Computed values

MgFeSn2O6 (R3) by DFT (r2SCAN) => V/N 11 Å3/atom
Sr3TiGeO7 (I4mm) by DFT (LDA) => computed minimum direct energy gap 2.253 eV
PbTlGeO3F (P-6m2), at 5 GPa by DFT-PBEsol => V/N 18 Å3/atom
BaRb2SiSe4 (I-42m) by hybrid DFT (HSE06) => density ρ 3.666 g cm⁻³, mean NN distance 2.670 angstrom, a-axis lattice constant 8.678 angstrom, length of lattice vector c 7.846 angstrom, average Rb-site bond length (4 nearest neighbors) 3.357 angstrom
GaAlIn2Se6 (R3m), uniaxially strained by +1.5% along [11-20] by rev-vdW-DF2 => computed minimum direct energy gap 0.393 eV
Ti4RuFe3 (I4/mmm), I4/mmm order with 50% unlike pairs by MS-PBEl (remark: doubtful: it includes the strain energy of another functional's geometry) => E_form -0.5 eV/atom
MoSeTe, sheet by DFT (r2SCAN) (remark: doubtful) => electron affinity χ 3.6 eV
HfCsSb (P4/nmm) by DFT-PBEsol => density ρ 5.546 g cm⁻³, mean NN distance 3.180 angstrom, a-axis lattice constant 4.539 angstrom, length of lattice vector c 12.59 angstrom, average Hf-site bond length (4 nearest neighbors) 2.878 angstrom